DFT results

Compound, Space group, System, Functional, Result
Pt1 Se8 Sn1 Zr2, P3m1, -, r2SCAN+D3(BJ), lattice parameter a 3.773 Å; lattice parameter c 23.97 Å
Cd3 Se4 Te1 Zn2, R3m, -, r2SCAN meta-GGA, lattice parameter a 4.250 Å; lattice parameter c 52.79 Å
LaPdZn2Si, Imm2, "In substituting for Si, 11.1% In", r2SCAN meta-GGA, lattice parameter a 4.313 Å; cell length b 4.359 Å; lattice parameter c 10.16 Å; mean dopant–neighbour distance over the 5 closest atoms 2.696 Å; ΔV_atom/V_atom 1.528 %
Hf1 Ni1 Si1, R-3m, -, r2SCAN meta-GGA, lattice parameter a 4.079 Å; lattice parameter c 40.48 Å; ρ_calc 9.062 g/cm³; mean nearest-neighbor separation 2.435 Å; shortest interatomic contact 2.331 Å